Computed values

a H6K2NiPd(11-20) slab (space group P-3m1, #164) (8.4 Å film) was studied in r²SCAN, where its surface energy equals 0.4 J/m².
a BiSbSnZn(11-20) slab (space group R3m, #160) (6.8 Å film) was studied in r²SCAN, where its surface energy equals 0.4 J/m².
a FrGaS2(001) slab (space group C2/c, #15) (10.9 Å film) was studied in r²SCAN, where its surface energy equals 0.4 J/m².
The (110) surface of HgSb2 (space group I41/amd) (8.2 Å film) was studied in r2SCAN+SOC (remark: doubtful: it includes the strain energy of another functional's geometry), where its surface energy equals 0.0 J/m².
a CoCuNi4(101) slab (space group P4/mmm, #123) (9.6 Å film) was studied in r²SCAN, where its surface energy equals 2.3 J/m².
Within PBEsol, a K2O5Ti2(010) slab (space group C2/m, #12) (3.8 Å film) is found to have a surface energy of 0.5 J/m².
Within vdW-DF2, a HfNi2Si2(100) slab (space group P4/nmm, #129) (5.5 Å film) (remark: doubtful: it includes the strain energy of another functional's geometry) is found to have a surface energy of 1.4 J/m².
an AgInPdZn(110) slab (space group F-43m, #216) (4.5 Å film) was studied in GAM, where its surface energy equals 0.8 J/m².
a CdMg2N2(110) slab (space group I4/mmm, #139) (8.8 Å film) was studied in vdW-DF3-opt1 (remark: doubtful: it includes the strain energy of another functional's geometry), where its surface energy equals 0.7 J/m².
Within r2SCAN+SOC, a TaW(110) slab (space group Fd-3m, #227) (4.5 Å film) is found to have a surface energy of 3.0 J/m².
Within optB88-vdW, a CuGaY2(110) slab (space group Fm-3m, #225) (7.4 Å film) (remark: doubtful: it includes the strain energy of another functional's geometry) is found to have a surface energy of 1.2 J/m².
an AlCo2Zr2(100) slab (space group Immm, #71) (6.0 Å film) was studied in PBEsol, where its surface energy equals 2.2 J/m².
Within PBEsol, the (010) surface of Cs2NH5 (space group Cm) (6.6 Å film) is found to have a surface energy of 0.2 J/m².
The (110) surface of Zr4RuRh (space group P4/mmm) (4.6 Å film) was studied in HSE06 (remark: doubtful: it includes the strain energy of another functional's geometry), where its surface energy equals 1.8 J/m².
Within WC, an Al2SSi(110) slab (space group I-42d, #122) (15.7 Å film) (remark: doubtful: it includes the strain energy of another functional's geometry) is found to have a surface energy of 0.8 J/m².
Within r²SCAN, an Ag3AuPt2(0001) slab (space group P-3m1, #164) (7.1 Å film) is found to have a surface energy of 1.1 J/m².
Within LDA, the (110) surface of Ti2Cr2C3 (space group C2/m) (11.3 Å film) (remark: doubtful: it includes the strain energy of another functional's geometry) is found to have a surface energy of 3.4 J/m².
Within r²SCAN, a CaCoNiSi2(100) slab (space group I-4m2, #119) (5.8 Å film) is found to have a surface energy of 1.7 J/m².
an AgAlSc4Zn2(10-10) slab (space group R-3m, #166) (6.8 Å film) was studied in r2SCAN+SOC (remark: doubtful: it includes the strain energy of another functional's geometry), where its surface energy equals 1.5 J/m².
a CoCuRu(10-10) slab (space group P-3m1, #164) (8.9 Å film) was studied in SevenNet-0 (machine-learned potential), where its surface energy equals 2.1 J/m².
The (110) surface of Zr2TaFe (space group P4mm) (4.4 Å film) was studied in HSE06 (remark: doubtful: it includes the strain energy of another functional's geometry), where its surface energy equals 1.8 J/m².
Within MACE-MPA-0 (machine-learned potential), an AuInSr(100) slab (space group Pnma, #62) (11.5 Å film) is found to have a surface energy of 0.7 J/m².
Within optB88-vdW, an Al4N3P(11-20) slab (space group P3m1, #156) (6.5 Å film) (remark: doubtful: it includes the strain energy of another functional's geometry) is found to have a surface energy of 1.1 J/m².
an Al2As3Ga3Sb2(010) slab (space group Cm, #8) (6.2 Å film) was studied in r²SCAN, where its surface energy equals 0.7 J/m².